Calculated properties

1. AsSI (P21/m): r2SCAN+D4 hole mass (harmonic mean over directions) 0.668 m_e
2. BAl₆P₆As (R3m): HLE16 hole mass (harmonic mean over directions) 0.454 m_e
3. ZnAlAsSe (R3m): PBEsol+D3(BJ) hole mass (harmonic mean over directions) 0.246 m_e, shear modulus (Hill average) 32.20 GPa, Young's modulus (Hill average) 83.72 GPa, elastic constant C11 120.3 GPa, elastic constant C12 48.86 GPa
4. Cs₄BiAsSb₄ (Fmm2): r²SCAN hole mass (harmonic mean over directions) 0.493 m_e
5. Rb2NaNbO4 (I-42m): PBEsol (remark: doubtful) hole mass (harmonic mean over directions) 2.589 m_e
6. Al₂CO (R-3m): LDA hole mass (harmonic mean over directions) 0.650 m_e
7. AuAlI₄ (I-4): LDA+U (remark: doubtful) hole mass (harmonic mean over directions) 1.033 m_e
8. ordered Na₀.₅Cs₀.₅BaCl₃ (R3): r²SCAN (remark: doubtful) hole mass (harmonic mean over directions) 5.081 m_e
9. HfSn₂SSe₅ (P3m1): LDA (remark: doubtful: the gap is so narrow that the bands may be inverted) hole mass (harmonic mean over directions) 0.240 m_e
10. ordered Mg₀.₅Cd₀.₅Se₀.₂₅S₀.₇₅ (P1): optPBE-vdW hole mass (harmonic mean over directions) 0.647 m_e, energy of mixing from MgCdSe2 and MgCdS2 in the Pc structure 12.88 meV/atom
11. AgMgRhH6 (F-43m): PBEsol hole mass (harmonic mean over directions) 0.769 m_e, shear modulus (Hill average) 19.24 GPa, Young's modulus (Hill average) 53.37 GPa, elastic constant C11 105.9 GPa, elastic constant C12 64.85 GPa
12. ordered InPSTe₀.₅Se₂.₅ (P1): r²SCAN hole mass (harmonic mean over directions) 0.752 m_e, highest zone-centre vibration of the computed cell 529.6 cm⁻¹, energy of mixing from InPSSe3 and InPSTe3 in the P1 structure 5.728 meV/atom
13. CsYTe2 (R3m): TASK hole mass (harmonic mean over directions) 0.509 m_e
14. NbRuP (F-43m): PBEsol (remark: doubtful: the gap is so narrow that the bands may be inverted) hole mass (harmonic mean over directions) 0.624 m_e
15. AgGa₄AlS₈ (P-42m): PBEsol (remark: doubtful) hole mass (harmonic mean over directions) 1.055 m_e
16. Al2B4AsP3Sb2 (Cm): r²SCAN hole mass (harmonic mean over directions) 0.271 m_e, highest zone-centre vibration of the computed cell 698.3 cm⁻¹, energy of mixing from AlB2P2Sb and AlB2As2Sb in the P3m1 structure -23.70 meV/atom